First-principles data

crystal, space group, case, method, remark, result
Hf2N2O (001) surface, C2/c, film 4.8 angstroms in thickness, LAK, -, conduction band minimum below the vacuum level 2.23 eV
ZnSiCS, R3m, -, PET-OMat-S (machine-learned potential), without LO-TO splitting, highest-frequency Γ mode without LO–TO splitting 666 cm^-1
Zn6S2SeTe3, P3m1, "neutral Zn monovacancy (site 3 of 6), simulation box of 36 atoms", PBEsol, -, average outward breathing displacement of the defect's nearest neighbours -0.064 Å; maximum host-atom displacement 0.182 Å
Nb2ZrSnO8, I-42m, -, PBEsol, -, ρ 6.722 g/cc; avg. NN distance rNN 2.066 Å; a-axis lattice constant 5.023 Å; cell parameter along the c axis 10.26 Å; Zr–neighbour distance averaged over the 4 closest atoms 2.068 Å; Sn–neighbour distance averaged over the 4 closest atoms 2.157 Å
SnGe5C6, Cm, -, GFN1-xTB (tight binding), -, volume per atom 12.5 Å³/atom
Si2GeC, P-4m2, -, LDA, -, volume per atom 14.5 Å³/atom
Mo3ReTe8, Pmm2, "neutral Mo monovacancy (site 3 of 3), 24 atoms per supercell, pure elements as reference", optB88-vdW, doubtful: it includes the strain energy of another functional's geometry, formation energy E_f 2.71 eV
PbMgSSe, R3m, "(11-20) surface, 4.0 Å film", optB88-vdW, -, computed energy gap 2.48 eV
HfTiS2Se2, Pm, "Bi-for-Se substitution (next to 1 Hf and 2 Ti), sublattice concentration 1/8", PET-OMAD-S (machine-learned potential), doubtful: it includes the strain energy of another functional's geometry, substitutional energy 2.12 eV
In3Ga2Sb5, C2, -, SevenNet-0+D3(BJ) (machine-learned potential), -, volume per atom 32.4 Å³/atom
Nb2Mo3 (100) surface, C2/m, film 19.4 angstroms in thickness, r2SCAN, -, γ_surf 3.09 J m-2
SiC2 (11-20) surface, P-3m1, film 4.4 angstroms in thickness, r2SCAN, -, VBM depth below vacuum 4.88 eV